Calculated properties

formula & symmetry & case & theory & result & experiment \\
\hline
ZnCo$_4$Fe$_6$GeO$_{16}$ & Cm, no. 8 & transition: Curie & r2SCAN+U fit to orders & Curie temperature T$_C$ in the mean-field approximation (energy-mapping method) 332 K; Curie-Weiss temperature from energy mapping -184 K; magnon bandwidth from energy mapping 104 meV; spin stiffness D (fit to magnetic orderings) 78 meV Å² & - \\
VO$_2$ & Pca2$_1$, no. 29 & transition: Curie & r2SCAN+U fit to orders & Curie temperature T$_C$ in the mean-field approximation (energy-mapping method) 323 K; Curie-Weiss temperature from energy mapping 323 K; spin stiffness D (fit to magnetic orderings) 331 meV Å² & VO2 (rutile, P42/mnm): Curie-Weiss temperature = -720 K (magnetic susceptibility) \\